According to PBEsol, Nb₅TaCo₂S₁₂ (P321) has a volume of 16.0 Å3/atom.
At the PBE level, the (11-20) surface of ScInN2 (P3m1) (7.1 Å film) shows an ionisation energy of 4.60 eV.
At the PBEsol level, a Si-for-Ga substitution (site 2 of 3) in AlGa₃P₄ (P3m1) (8.33% Si) shows an a of 3.848 Å, a lattice parameter c of 12.53 Å, an average bond length at the dopant site (4 nearest neighbors) of 2.285 Å and a relative change in volume per atom of -0.402 %.
At the r2SCAN level, a neutral interstitial B atom in hexagonal close-packed Ru (36-atom cell, from the pure elements) (remark: doubtful: it includes the strain energy of another functional's geometry) shows an energy of formation of 0.88 eV.